Calculated properties

| Crystal | Method | Distance to the nearest Ir atom (at the easiest hop's saddle) [Å] | Height above the clean surface's outermost atom (at the easiest hop's saddle) [Å] | Bader charge (at the easiest hop's saddle) [e] | Magnitude of its Hirshfeld spin moment (at the easiest hop's saddle) [μB] |
|---|---|---|---|---|---|
| individual Na atom on the (100) surface of Ir | r²SCAN+rVV10 | 2.92 | 2.57 | 0.87 | 0.00 |